DFT results

compound, symmetry, case, theory, remark, electron work function [eV]
tetragonal ZrW4Mo5, P4/mmm, "(101) face, 9.3 Å film", rev-vdW-DF2, -, 3.9
AsTe2, -, "(0001)-cut slab, about 11 Å thick", LDA, -, 5.3
monoclinic Ba2Ca3Ag2, C2/m, "(110) face, 8.4 Å film", optB86b-vdW, -, 2.8
hexagonal MgPtSn, P-62m, "(10-10) face, 10.7 Å film", r2SCAN, -, 4.5
orthorhombic Ti2AlO5, Cmcm, "(001) face, 14.5 Å film", HSE06, -, 3.3
cubic VWCr2, Fm-3m, "(110) face, 4.2 Å film", r2SCAN, -, 4.7
Cu2In, Cmcm, "(001) surface, 10.7 Å film", HSE06, doubtful, 4.5
tetragonal Nb5Ir4Pd, P4/mmm, "(110) face, 6.0 Å film", r2SCAN, -, 4.3
hexagonal ScNbN2, P6_3/mmc, "(11-20) face, 7.6 Å film", r2SCAN+SOC, -, 3.2
tetragonal ScHfCu, P4/nmm, "(100) face, 6.3 Å film", N12, -, 3.2
tetragonal CaY2Pd, P4/mmm, "(110) face, 10.0 Å film", r2SCAN, -, 3.0
Sc3AsSe2, C2/m, "(010) surface, 17.2 Å film", vdW-DF2, -, 3.9
monoclinic YHf2Zr3N6, C2/m, "(100) face, 6.9 Å film", HISS, -, 2.1
cubic TiTcCoSn, F-43m, "(110) face, 8.7 Å film", r2SCAN, -, 4.4
orthorhombic VSe5, Cmcm, "free-standing 2D crystal, 1 layer", r2SCAN+rVV10, doubtful, 4.5
cubic HfPdAgIn, F-43m, "(110) face, 4.7 Å film", MGGAC, -, 4.2
hexagonal Mo3Ru5, P-6m2, "(11-20) face, 5.5 Å film", PBEsol, -, 4.5
monoclinic Ni2GaS3, Cc, "(010) face, 16.2 Å film", HSE06, -, 5.6
orthorhombic Au3Cu, Pmmn, "(100) face, 11.6 Å film", TASK, -, 4.8
tetragonal TiVAl2, P4/mmm, "(110) face, 3.8 Å film", TM, -, 4.1
LaRhSb2, -, "(100)-cut slab, about 13 Å thick (on the ordered crystal's own axes), with Lu for the outermost La", r2SCAN, -, 4.2
orthorhombic Pt5Pd4, Immm, "(010) face, 4.1 Å film", PBEsol, -, 5.2
rhombohedral Y4PdZn2Al, R-3m, "(10-10) face, 5.7 Å film", PBEsol, -, 3.3
orthorhombic LaCo2AsN, Cmcm, "(100) face, 7.5 Å film", WC, -, 3.5